Formula & Space group & System & experiment & Method & Remark & Result \\
\hline
spinel ZnRh$_{2}$O$_{4}$ & - & - & band gap = 2.1 eV (normal spinel, approximate; ligand-field gap) & HSE06 hybrid DFT & - & calculated band gap 2.9 eV \\
Mg & Fm$\bar{3}$m, cubic & - & - & DFT (PBEsol) & - & near-Fermi-level density of states (DOS, window half-width ≈ 0.2 eV) 0.478 states/eV per atom \\
SnBiSbS$_{4}$ & - & 2D sheet & - & HSE06 hybrid DFT & doubtful & IP 6.0 eV \\
ordered InP$_{0.25}$As$_{0.75}$ & Amm2, orthorhombic & - & - & B3LYP & - & calculated band gap 0.9 eV \\